Simulation summary

At the r2SCAN+rVV10 level, the ZnCu₂Zr (111) surface (space group Fm-3m) shows a surface energy of 2.20 J/m².
According to DFT-r2SCAN, the CoMg₂₆O₂₇ (110) surface (space group Fm-3m) has a surface energy of 1.09 J/m².
According to DFT-r2SCAN, Cu₂₆Ta (space group Fm-3m) has a density of 9.60 g/cm³, an energy above competing phases of 57 meV/atom, a cohesive energy of 3.99 eV/atom and a states at Fermi level of 0.50 per eV per atom.
According to r2SCAN+rVV10, the Ir₂CaSi₂ (001) surface (space group I4/mmm) (different surface termination) has a work function of 2.23 eV.
According to DFT-HSE06, Na7Lu8AgS16 (space group R-3m) (no spin) has a density of 5.21 g/cm³.
At the DFT-r2SCAN level, Ga₂₇SiAs₂₆ (space group F-43m) shows a bulk modulus of 72 GPa.
At the DFT-r2SCAN level, the β-Ga₂O₃ (100) surface (space group C2/m) shows an ionization energy of 7.31 eV.
According to DFT-r2SCAN, AuCu₂₆ (space group Fm-3m) has a shear modulus of 59 GPa and a Young's modulus of 157 GPa.